DFT results

We ran r2SCAN+D3(BJ) on Nb2Se [P4/nmm] (+2% biaxial strain in the (001) plane, other dimensions held) and found that its mean nearest-neighbor separation is 2.722 Å, its shortest Nb nearest-neighbour distance is 2.688 Å and its distance from Nb to its farthest first-shell neighbor is 3.450 Å.